With r2SCAN, we obtain for an O atom (bonded to 1 In and 2 Ga; 3.63 Å from the defect) at an O vacancy holding two H (charge +2; as one H on metal and a hydroxyl; the missing O was bonded to 3 Ga; nearest metals Ga at 1.8 Å, Ga at 2.3 Å, Ga at 2.7 Å, Ga at 3.0 Å and Ga at 3.0 Å) in amorphous oxide of In and Ga in the atomic ratio 1:2 (remark: such values missed their lab check; a learned potential made the glass) a quadrupole coupling C_Q of ¹⁷O of 6.03 MHz and a field-gradient asymmetry η of 0.34.
With r2SCAN+rVV10, we obtain for strontium-doped ZrO2 in the polar Pca2_1 phase, Sr on 6.25% of cation sites with compensating V_O on 3.12% of O sites (in-plane lattice fixed to the polar phase's (111) plane at -2% biaxial strain, most stable orientation of this phase, one Zr30Sr2O62 special quasirandom structure) (remark: not checked against measurements) a shortest edge of the pseudocubic cell of 5.042 Å, a middle edge of the pseudocubic cell of 5.113 Å and a longest edge of the pseudocubic cell of 5.253 Å.
With rev-vdW-DF2, we obtain for the reaction Hf(cyclo[CCHCHCHCH])CpCl2* → HfCpCl2* + cyclo[CCHCHCHCH]* on Si-terminated HfSi(210) (axes b < c < a) (remark: this method puts whole depositions too far uphill; an adsorbate's ring lies on the surface, and has nearly left its metal) a reaction energy (each species adsorbed separately) of -0.79 eV.
Calculations on Re substituting for Sn in tetragonal rutile SnO2 (most stable configuration of each charge state) with r2SCAN (remark: the supercell may bias an open shell's anisotropy; not checked against measurements) yield a slope of the formation energy with tensile biaxial strain in the (001) plane (charge +1, Fermi level at the valence band top) of 80 meV/% and a slope of the formation energy with tensile strain under uniaxial stress along [100] (charge +1, Fermi level at the valence band top) of 16 meV/%.
With r2SCAN ΔSCF, we obtain for the complex formed by Li substituting for Mg and Sc substituting for Mg in rocksalt MgO (charge 0, atom: O with 1 Sc at 2.06 Å, 4 Mg at 2.07 to 2.12 Å and 1 Li at 2.24 Å, 2.1 Å from the defect) (remark: such values missed their lab check) a core-level O 1s binding-energy shift (relative to the perfect crystal) of -0.03 eV, an initial-state part of the O 1s shift (relative to the perfect crystal) of 0.21 eV and a final-state (screening) part of the O 1s shift (relative to the perfect crystal) of -0.24 eV.
With r2SCAN+rVV10, we obtain for wurtzite AlN alloyed with Be and Ti at 12.5% and 12.5% of the cation sites, respectively (unstressed, one Al36Be6Ti6N48 SQS, uniform polarity inversion across the flat-layer hexagonal state) (remark: not checked against measurements) a switching barrier of 146.9 meV per formula unit, an energy of the reversed state relative to the start, with the dopants left in place of -1.0 meV per formula unit and a spontaneous polarization (half the charge switched along c) of 129.9 μC/cm².
Calculations on a bilayer of GaSe-type Ga2SSe (S-Ga-Ga-Se from the bottom) on ZrS2 in AbC BaaB stacking (site letters run upward, cations lowercase and anions uppercase, layers constrained to equal in-plane lattice constants) with optB86b-vdW (remark: not checked against measurements) yield an electrostatic potential step (vacuum above minus below) of 233.3 mV, an interlayer shear mode of rigid layers of 14.2 cm-1 and an interlayer breathing mode of rigid layers of 32.5 cm-1.
With r2SCAN, we obtain for an In atom (bonded to 6 O; 3.61 Å from the defect) at an O vacancy holding one H (charge -1; as H on metal; the missing O was bonded to 2 Ga and 1 Zn; nearest metals Ga at 1.4 Å, Zn at 1.9 Å, Ga at 2.3 Å, Ga at 3.0 Å and Zn at 3.4 Å) in amorphous form of InGaZnO4 (remark: not checked against measurements; a learned potential made the glass; it may ionize in a larger cell; metals trap two of the electrons, and in HSE06 such forms are almost never as stable as charge +1; without the cell's charged background, about 0.2 eV higher per unit of positive charge; with the core hole its sign may differ) an initial-state In 1s binding-energy shift (relative to its element's mean in the defect-free film) of -0.34 eV and an initial-state In 1s binding-energy shift (relative to the same atom without the defect) of -0.16 eV.
With RPBE on r2SCAN geometries, we obtain for Ir on a lattice site in Ag in Fm-3m (remark: not checked against measurements) a solution energy (against bulk Ir) of 1.34 eV.
Calculations on the complex formed by P substituting for Te and the Zn vacancy in sphalerite ZnTe (most stable configuration of each charge state) with HSE06 (remark: the pair may not be bound; not checked against measurements) yield a relaxation volume (charge -2, Fermi level at the valence band top) of -25.1 Å³, a relaxation volume (charge -2, Fermi level at the conduction band bottom) of -60.1 Å³, a slope of the formation energy with tensile biaxial strain in the (001) plane (charge -2, Fermi level at the valence band top) of 69 meV/% and a slope of the formation energy with tensile strain under uniaxial stress along [110] (charge -2, Fermi level at the valence band top) of 34 meV/%.
Calculations on interstitial Pt diffusion in zincblende InP in F-43m (path: the lowest for long-range travel, charge 0) with r2SCAN (remark: this method missed its lab check) yield a migration volume (positive if pressure raises the barrier) of -3.1 Å³, a slope of the migration barrier with tensile biaxial strain in the (001) plane (minimum over orientations) of 10 meV/%, a slope of the migration barrier with tensile biaxial strain in the (001) plane (maximum over orientations) of 13 meV/%, a slope of the migration barrier with tensile strain under uniaxial stress along [110] (minimum over orientations) of -25 meV/% and a slope of the migration barrier with tensile strain under uniaxial stress along [110] (maximum over orientations) of 35 meV/%.
With r2SCAN+rVV10//rev-vdW-DF2, we obtain for the reaction Ir(EtCp)(cod)* + H* → Ir(cod)* + EtCpH* on Ir(211) precovered with 5.5 H per nm² (1.82 nm² cell, EtCpH: 1-ethylcyclopentadiene, cod: 1,5-cyclooctadiene) (remark: the same calculation in rev-vdW-DF2 missed its lab check on clean surfaces' barriers; the barrier may be far too high, as the path may not begin at the reactant's lowest pose; the clean surface's value is doubtful; the barrier may be too low, as DFT didn't follow the whole path; the clean surface was searched harder than the layer; only an estimate, as no saddle converged; the clean surface's cell may differ in width) an energy of the transition state less that on the clean surface, both relative to the gas of 3.18 eV.
With r2SCAN on r2SCAN+rVV10 geometries, we obtain for a free-standing 4-cation-layer (10-10) slab of hexagonal P-3m1 La2O3 (Miller indices referred to a 3.9 × 3.9 × 6.1 Å cell, 2×1 surface cell, 5 H2O adsorbed per 48 Å² cell on each surface) (remark: not checked against measurements; sensitive to the arrangement of H) a magnitude of the difference between its faces' vacuum levels of 0.00 eV.
With r2SCAN, we obtain for the complex formed by Mg substituting for Si and N substituting for O in low quartz (SiO2) (most stable configuration of each charge state) (remark: not checked against measurements) a transition level above valence band (+2/+1) of 1.02 eV.
Calculations on the complex formed by Ca substituting for Ga and the Ga vacancy in beta-Ga2O3 in C2/m (first Ga site 4-coordinate by O, mean 1.84 Å, second Ga site 6-coordinate by O, mean 2.00 Å, spin-only moments 2 μB (charge 0) and 1 μB (charge -1)) with DD-r2SCAN (remark: the same atoms are lower as another defect; the host also self-traps holes; such barriers missed their lab check, and real ones can be far lower) yield a Marcus capture barrier (hole capture at charge -1) of 0.25 eV.
Calculations on wurtzite ZnO with Na on 16.7% of the cation sites and In on 16.7% of the cation sites (stress-free, one quasi-random Zn32Na8In8O48 cell) with r2SCAN+rVV10 yield a mean Bader charge of Zn of 1.28 e, a mean Bader charge of Na of 0.86 e, a mean Bader charge of In of 1.83 e and a mean Bader charge of O of -1.30 e.
Calculations on the recoil ejection of Cu from the surface of initially clean Cu(111) with 6.1 F atoms added per nm² (kick along the outward normal to Cu, 9 Cu-Cu and 1 Cu-F bonds to the surface, 1.44 Å below the highest atom, 0.66 nm² cell at 0 K, one trajectory at 5.739 eV recoil) with r2SCAN molecular dynamics (remark: may be off, as the trajectory didn't conserve energy well) yield a magnetic moment within the Cu's atomic spheres (at 14.01 fs) of 0.00 μB, a magnetic moment within the Cu's atomic spheres (at 25.89 fs) of 0.00 μB, a magnetic moment within the Cu's atomic spheres (at 41.42 fs) of 0.00 μB, a magnetic moment within the Cu's atomic spheres (at 58.59 fs) of 0.00 μB, a magnetic moment within the Cu's atomic spheres (at 74.61 fs) of 0.00 μB and a magnetic moment within the Cu's atomic spheres (at 97.49 fs) of 0.16 μB.
Calculations on the complex formed by a N interstitial and an O interstitial in diamond cubic Si (spin magnetic moments of 1 and 0 μB in charge states 0 and -1, respectively) with HSE06 (remark: one charge is never the lowest (negative U); such energies were too low in their lab check) yield a vertical photoionization energy (electron release from charge -1) of 0.35 eV and a vertical emission energy if radiative (hole capture at charge -1) of 0.79 eV.
With r2SCAN-D4/SMD//B3LYP-D4, we obtain for HF attack on a GaCl2(H2O)-OGa(OH)2(H2O) cluster representing Ga2O3 with Ga–O bond rupture in aqueous medium (3 additional explicit water molecules, 1 M etchant, pathway in which the metal first binds the incoming group) (remark: this method missed its lab check; the change with temperature is unreliable; the metal has fewer neighbors than in many solids, so may react far more easily than its film; the metal may hold too few waters; ωB97M-V's barriers on metals are below measured ones; forms with a further bridge, which can be much lower, were left out) a log10 of the Eyring rate per bond in s⁻¹ (80 °C, 1 mol/L of etchant) of 9.1.
Calculations on a surface Pt atom (bonded to 9 Pt, and to Cl of the adsorbate; 0.1 Å above the adsorbate-free surface's top heavy atom; one of 2 alike) beside intact adsorbed HfCl4 on Pt(111) (clean surface) (adsorbate coverage of 0.94 per nm²) with r2SCAN ΔSCF on r2SCAN+rVV10 geometries (remark: its lab check passed, but had no case like this) yield a core-level Pt 4f7/2 binding energy (from the Fermi level, calibrated to one measured line) of 71.09 eV, a core-level Pt 4f7/2 binding-energy shift (relative to the substrate's own line) of 0.03 eV, an initial-state part of the Pt 4f7/2 shift (relative to the substrate's own line) of -0.03 eV and a final-state (screening) part of the Pt 4f7/2 shift (relative to the substrate's own line) of 0.06 eV.
With PBEsol ΔSCF on r2SCAN geometries, we obtain for the complex formed by C substituting for O and Ca substituting for Hf in monoclinic HfO2 in P21/c (charge +2, on the O site with 3 Hf at 2.04 to 2.14 Å, atom: Ca with 6 O at 2.19 to 2.35 Å and 1 C at 2.52 Å, part of the defect) (remark: such values missed their lab check, which had only other elements) a core-level Ca 2p binding-energy shift (relative to Ca on Hf's site at charge -2) of 1.22 eV.
With r2SCAN+rVV10, we obtain for a gain peak (mostly the bend of NH bonded to two Si; the higher in wavenumber of 2 such) in the infrared difference spectrum (after less before, reacting groups only, field normal to the surface, 20 cm-1 line width) of the step Ru(dmbd)(CO)3 → Ru(dmbd)(CO)2* + CO (dmbd = 2,3-dimethylbutadiene) on β-Si3N4(0001) functionalized with NH2 at 6.0/nm² and NH at 6.0/nm² (1.5 nm² surface cell) (remark: not checked against measurements; the product may have lower forms) an infrared intensity gained (per cell, as that of one line of the same height) of 12 km/mol.
With HSE06, we obtain for an O vacancy with added N near the interface of amorphous ZrO2 on amorphous SiO2 (0.3 Å into the amorphous ZrO2 from interface 1) (remark: one site in one model; a lower structure may be missing; not checked against measurements) a binding energy (positive if bound) relative to a free N atom (Fermi level at mid-gap of amorphous ZrO2) of 4.14 eV.
With r2SCAN, we obtain for an O atom (bonded to 1 In and 3 Zn; 2.67 Å from the defect) at an O vacancy holding two H (charge +2; as one H on metal and a hydroxyl; the missing O was bonded to 1 In and 3 Zn; nearest metals Zn at 1.9 Å, Zn at 2.0 Å, In at 2.2 Å, Zn at 2.2 Å and Zn at 2.8 Å) in amorphous oxide of In and Zn in the atomic ratio 1:2 (remark: not checked against measurements; a learned potential made the glass; without the cell's charged background, about 0.2 eV higher per unit of positive charge; with the core hole its sign may differ) an initial-state O 1s binding-energy shift (relative to its element's mean in the defect-free film) of 0.41 eV and an initial-state O 1s binding-energy shift (relative to the same atom without the defect) of 0.33 eV.
Calculations on the complex formed by Cu substituting for Zn and In substituting for Zn in B4 ZnO (charge +1, spin 1/2, about C1 symmetry, nucleus: Zn with 4 O at 1.94 to 2.00 Å, 3.34 Å from the atom with the most spin) with r2SCAN on HSE06 geometries (remark: the sign means little, as η is near 1) yield a quadrupole coupling eQVzz/h of ⁶⁷Zn of 7.27 MHz.
Calculations on the gas-phase dissociation NbF5(OMe2)⁺ (in loosely held pieces) → NbF4(OMe2) + F⁺ with ωB97M-V//ωB97X-D3(BJ) (remark: not checked against measurements) yield a dissociation energy at 0 K of 12.35 eV.
With optB86b-vdW, we obtain for a bilayer of MoSiGeN4 (N-Ge-N-Mo-N-Si-N from the bottom) on MoSi2N4 in AbBcBbA CbBaBbC stacking (site letters run upward, cations lowercase and anions uppercase, layers constrained to equal in-plane lattice constants) (remark: not checked against measurements) an energy relative to AbBcBbA BaAcAaB stacking of 34.67 meV per unit cell, an interlayer spacing between the facing atomic planes of 3.039 Å, an electrostatic potential step (vacuum above minus below) of 546.5 mV, an interlayer shear mode of rigid layers of 10.1 cm-1 and an interlayer breathing mode of rigid layers of 29.3 cm-1.
With HSE06 (relaxed in HSE06), we obtain for an O vacancy in amorphous In-Sc oxide (In:Sc = 5:1) (mean over sites) (remark: a learned potential made the glass; not checked against measurements; the RPA puts such levels lower in energy; leaves out sites that trap nothing; at some sites another trap is over 1 eV lower) a transition level below conduction band (+2/0) of -0.38 eV, a transition level below conduction band (+2/0, after any downhill hop at each charge) of -0.54 eV and a transition level below conduction band (+2/0, with both charges kept at one site) of -0.09 eV.
Calculations on the H-N pair (interstitial H and interstitial N) in Rh in Fm-3m (108-site supercell, 3.94 Å apart, sharing 1 host neighbour, H beside 6 Rh, N beside 6 Rh) with RPBE on rescaled r2SCAN geometries (remark: not checked against measurements) yield a binding energy (positive if they attract) of -0.048 eV.
With binary-encounter-Bethe (BEB) theory on G0W0 levels//ωB97X-D3(BJ), we obtain for gaseous CuCl(thf) (name: chloro(tetrahydrofuran)copper) (remark: not checked against measurements) a total electron-impact ionization cross section at 70 eV of 18.4 Å², a total electron-impact ionization cross section at 100 eV of 18.7 Å², a total electron-impact ionization cross section at 200 eV of 16.1 Å², a total electron-impact ionization cross section at 500 eV of 10.2 Å² and a total electron-impact ionization cross section at 1000 eV of 6.46 Å².
Calculations on an O atom (neighbours Ga at 1.83 Å (which has 4 O), Zn at 1.94 Å (4 O), Zn at 2.01 Å (5 O); 1.5 Å from the defect) at an O vacancy (charge +2; the missing O was bonded to 4 Zn; nearest metals Zn at 1.8 Å, Zn at 2.1 Å, Zn at 2.4 Å, Zn at 2.5 Å and Ga at 3.0 Å) in amorphous oxide of Ga and Zn in the atomic ratio 1:1 with r2SCAN with a full core hole (remark: such values missed their lab check; a learned potential made the glass) yield a shift of the onset of the O K-edge absorption (relative to the same atom without the defect) of 0.19 eV and a shift of the centroid of the O K-edge absorption (relative to the same atom without the defect) of 0.25 eV.
Calculations on the complex formed by Li substituting for Ga and a Li interstitial in α-GaN (charge +1, spin 1, about Cs symmetry, nucleus: Li with 4 N at 1.96 to 2.15 Å, 1 Li at 2.09 Å and 3 Ga at 2.48 to 2.51 Å, part of the defect, 2.0 Å from the atom with the most spin) with PBEsol on HSE06 geometries yield an isotropic ⁷Li hyperfine coupling a of 3.70 MHz, an axial ⁷Li hyperfine coupling b (A∥ = a + 2b) of 1.19 MHz, a quadrupole coupling eQVzz/h of ⁷Li of 0.16 MHz and a net spin on the atom (in its Voronoi cell) of 0.023 electrons.